{"formula": "a-In–Ga–Zn–O with cation ratio In:Ga:Zn = 1:2:1", "case": "Ga atom (bonded to 4 O at 1.79 to 1.88 Å), no defects, quench #5", "xc": "r²SCAN", "remark": "such values missed their lab check; a learned potential made the glass", "gallium-71 quadrupolar coupling C_Q [MHz]": -20.9, "quadrupolar asymmetry": 0.44}
{"formula": "InGaAs2", "case": "primary In recoil, CuAu-ordered ZB, knock-on atom with 4 As neighbours, 144-atom box at 0 K, near-[111] recoil (≈3° off), 2° off the nearest bond, undeflected path passing 0.1 Å from the As atom 2.6 Å ahead", "xc": "r2SCAN molecular dynamics", "maximum PKA displacement at a recoil energy of 6.91 eV [Å]": 1.04, "maximum PKA displacement at a recoil energy of 8.29 eV [Å]": 1.21, "maximum PKA displacement at a recoil energy of 9.95 eV [Å]": 1.68, "maximum PKA displacement at a recoil energy of 10.9 eV [Å]": 1.67, "maximum PKA displacement at a recoil energy of 11.9 eV [Å]": 1.72}
{"formula": "glassy SnO2", "case": "reaction Sn-O + CH3OH → Sn-OCH3 + H-O of one molecule with one Sn-O bond, attack on Sn bonded to 6 O, cleaving one typical 2.28 Å bond to O that links 3 Sn, at 100° and 136° to that bond", "xc": "PBE0-D3(BJ) on r2SCAN+rVV10 geometries", "remark": "a learned potential made the glass", "theoretical band gap Eg at Γ of the pristine host (no molecule present) [eV]": 3.02}
{"formula": "reactant complex of the gas-phase abstraction Ru(CH3)Cp(CO)2 + O → Ru(CH2)Cp(CO)2 + OH", "case": "triplet spin state", "xc": "PW6B95-D3(BJ)//ωB97X-D3(BJ)", "remark": "not checked against measurements", "relative enthalpy at 298 K (vs. separated reactants) [kJ/mol]": -27.3}